Computed values

Within DFT-LDA, Al replacing Zn (Al_Zn) (6-fold site) in rhombohedral Cu₂ZnO₄ [R3m] (1 in 4) is found to have an average DOS within approximately ±0.4 eV of the Fermi level of 0.769 states/eV per atom.